r2SCAN predicts that In3Mo on an a-HfO2 substrate (remark: a learned potential made the glass) has a Φ_m of the separated electrode of 4.082 eV and a work of separation with slabs frozen at the interface geometry of 0.485 J m-2.

r2SCAN predicts that crystalline Ir3Zr on an a-HfO2 substrate (remark: a learned potential made the glass) has a Φ_m of the separated electrode of 4.101 eV and a work of separation with slabs frozen at the interface geometry of 3.442 J m-2.

r2SCAN predicts that crystalline MoTi on amorphous HfO2 with 4.5 O/nm² between them (remark: a learned potential made the glass) has a Φ_m of the separated electrode of 4.973 eV and a work of separation with slabs frozen at the interface geometry of 3.754 J m-2.

r2SCAN predicts that crystalline Sc on amorphous Al2O3 with 7 O/nm² between them (remark: a learned potential made the glass) has a Φ_m of the separated electrode of 3.220 eV and a work of separation with slabs frozen at the interface geometry of 2.772 J m-2.

r2SCAN predicts that crystalline Rh on an a-Al2O3 substrate, with 7 O/nm² at the interface (remark: a learned potential made the glass) has a Φ_m of the separated electrode of 6.216 eV and a work of separation with slabs frozen at the interface geometry of 1.352 J m-2.

r2SCAN predicts that BeIr on an a-ZrO2 substrate (remark: a learned potential made the glass) has a Φ_m of the separated electrode of 4.219 eV and a work of separation with slabs frozen at the interface geometry of 3.115 J m-2.

r2SCAN gives Sb3Ca on an a-ZrO2 substrate (remark: a learned potential made the glass) a Φ_m of the separated electrode of 2.931 eV and a work of separation with slabs frozen at the interface geometry of 1.347 J m-2.

r2SCAN gives largely disordered BaY on amorphous HfO2 with 7 O/nm² between them (remark: a learned potential made the glass) a Φ_m of the separated electrode of 3.046 eV.